Simulation summary

As1 C1 Nb1 Zr1 (#164), neutral arsenic on the carbon site (next to 6 Zr), 32-atom supercell, referenced to the pure elements by DFT-PBEsol -> formation enthalpy 1.8 eV
Au2 K3 Rb1 Sb2 (#6), neutral gold vacancy, 32-atom supercell, referenced to the pure elements by DFT-HSE06 (remark: doubtful: it includes the strain energy of another functional's geometry) -> formation enthalpy 1.5 eV
Ir3RhIn4 (I4/mmm), neutral Rh-on-In antisite, 32-atom cell, from the pure elements by DFT-r2SCAN -> formation enthalpy 1.3 eV
As1 Ga1 In1 Sb1 (#31), neutral gallium vacancy, 32-atom supercell, referenced to the pure elements by BEEF-vdW (remark: doubtful: it includes the strain energy of another functional's geometry) -> formation enthalpy 1.9 eV
Ge1 O4 Ti1 (#18), neutral titanium on the germanium site, 24-atom supercell, referenced to the pure elements by MACE-MPA-0 (machine-learned potential) -> formation enthalpy -4.3 eV
NbMoS2Se2 (Pm), neutral S vacancy (site 3 of 4), 24-atom cell, from the pure elements by rVV10 -> formation enthalpy 3.4 eV
Bi2 K1 Na2 Rb3 (#156), neutral potassium on the rubidium site (next to 4 Bi, 3 Na and 4 Rb), 32-atom supercell, referenced to the pure elements by PET-OMat-S (machine-learned potential) -> formation enthalpy 0.0 eV
S1 Se3 Zn4 (#8), neutral sulfur vacancy, 32-atom supercell, referenced to the pure elements by DFT-HSE06 -> formation enthalpy 4.0 eV
BaSb2P (C2/m), neutral Sb-on-P antisite, 32-atom cell, from the pure elements by r²SCAN+SOC (remark: doubtful: it includes the strain energy of another functional's geometry) -> formation enthalpy 0.1 eV
Ga1 Ti3 (#223), neutral hydrogen in an interstitial position, supercell size: 32 atoms, chemical potential limit: Ga-rich by DFT-HSE06 (remark: doubtful: it includes the strain energy of another functional's geometry) -> formation enthalpy -0.6 eV
Hf1 Mg1 N8 Sc6 (#12), neutral nitrogen vacancy (next to 2 Hf and 4 Sc), 48-atom supercell, referenced to the pure elements by DFT-r2SCAN -> formation enthalpy 4.1 eV
Co1 Fe14 Mn1 (#65), neutral iron vacancy (site 2 of 6), 32-atom supercell, referenced to the pure elements by N12 (remark: doubtful: it includes the strain energy of another functional's geometry) -> formation enthalpy 2.3 eV
Al2 Y3 Zn1 (#123), neutral oxygen in an interstitial position, 24-atom supercell, referenced to the pure elements by DFT-r2SCAN -> formation enthalpy -5.2 eV
Ca1 Ir2 Sn2 (#129), neutral tin on the iridium site (5-fold site), 30-atom supercell, referenced to the pure elements by PET-OMat-S (machine-learned potential) -> formation enthalpy 1.3 eV
Au3 Mg2 Y3 Zn1 (#8), neutral gold vacancy (next to 2 Mg, 6 Y and 1 Zn), 27-atom supercell, referenced to the pure elements by r²SCAN-L (remark: doubtful: it includes the strain energy of another functional's geometry) -> formation enthalpy 2.5 eV
Mo5 Ta3 (#160), neutral tantalum on the molybdenum site (site 1 of 5), supercell size: 32 atoms, chemical potential limit: Ta-rich by DFT-r2SCAN -> formation enthalpy -0.5 eV
S1 Se1 Sn1 (#186), neutral selenium self-interstitial, 24-atom supercell, referenced to the pure elements by PET-MAD-S 1.6+D3(BJ) (machine-learned potential) -> formation enthalpy 1.5 eV
As3 Ge1 Rh6 Sr1 (#187), neutral germanium on the arsenic site, 33-atom supercell, referenced to the pure elements by DFT-HSE06 (remark: doubtful: it includes the strain energy of another functional's geometry) -> formation enthalpy 0.0 eV
inverse spinel nickel aluminate (#74), neutral lithium in an interstitial position, 28-atom supercell, referenced to the pure elements by DFT-HSE06 (remark: doubtful: it includes the strain energy of another functional's geometry) -> formation enthalpy 2.0 eV
Al2 Co1 Cu1 Ir2 Ti2 (#115), neutral cobalt vacancy, 32-atom supercell, referenced to the pure elements by PET-OMat-S (machine-learned potential) -> formation enthalpy 0.7 eV
MnCo2Sn (P4/mmm), neutral Sn-on-Mn antisite, 32-atom cell, from the pure elements by DFT-r2SCAN -> formation enthalpy 0.8 eV
SrLaAg2Ge2 (P-3m1), neutral La vacancy, 24-atom cell, from the pure elements by DFT-r2SCAN (remark: doubtful: it includes the strain energy of another functional's geometry) -> formation enthalpy 4.5 eV
As1 Ga2 In2 N3 (#160), neutral nitrogen vacancy (next to 1 Ga and 3 In), 32-atom supercell, referenced to the pure elements by PET-MAD-S 1.6 (machine-learned potential) -> formation enthalpy 1.8 eV
N1 Ti1 V1 (#156), neutral nitrogen vacancy, 27-atom supercell, referenced to the pure elements by DFT-r2SCAN -> formation enthalpy 4.3 eV